a Ru<sub>2</sub>IrCo(11-20) slab (P-6m2) (d<sub>slab</sub> = 6.7 Å) was studied in r2SCAN, where its mean nearest-neighbour (NN) spacing equals 2.523 Å, its slab thickness between the outermost nuclei equals 5.288 Å and its shortest interatomic distance equals 2.408 Å. The (110) surface of NaPbIrH6 (F-43m) (7.8 Å film) was studied in GW (G0W0 from PBE), where its computed direct band gap equals 3.476 eV.